Computed values

Calculations on a (11$\bar{2}$0)-oriented surface of ordered In$_{0.5}$Al$_{0.5}$Sb in R3m (6.7 Å film) with r2SCAN meta-GGA yield a ⟨d$_{NN}$⟩ of 2.709 angstrom, a slab thickness between the outermost nuclei of 5.193 angstrom and a min. internuclear distance of 2.657 angstrom.

With GGA-PBEsol, we obtain for neutral copper at an interstitial site (Cu$_{\mathrm{i}}$) in PbK$_{4}$F$_{6}$ in R$\bar{3}$c (44-atom cell) a net spin magnetization integrated over the cell of 1 μB and a largest on-site spin moment of 0.253 μB.

Calculations on Ba3SrCa2 in P4/mmm with WC yield a formation energy from the elements of 0.01 eV per atom.

With MS-PBEl, we obtain for the (11-20) surface of SrHOBr in P63mc (10.4 Å film) an IP of 6.08 eV.

With vdW-DF-C09, we obtain for a two-dimensional (2D) nanosheet of CrInS$_{3}$ an EA of 4.95 eV.

With r2SCAN+rVV10, we obtain for substitutional phosphorus on the carbon site (P$_{\mathrm{C}}$) in a sheet of CoC$_{4}$N$_{2}$H$_{4}$Cl$_{2}$ (1 in 8) (remark: doubtful) an IP of 5.23 eV.

With HSE06 hybrid DFT, we obtain for a (101)-oriented surface of CuNi$_{5}$ in P4/mmm (7.2 Å film) a DOS within ~0.2 eV of E$_{F}$ of 0.310 states/eV per atom, a degree of spin polarisation around E$_{F}$ of -23.34 % and a largest on-site spin moment of 1.100 μB.

Calculations on a neutral calcium self-interstitial (Ca$_{\mathrm{i}}$) in Ga$_{3}$AgPt$_{4}$Ca$_{2}$ in P$\bar{4}$m2 (40-atom cell) with optB88-vdW yield a DOS within ~0.4 eV of E$_{F}$ of 0.345 states/eV per atom.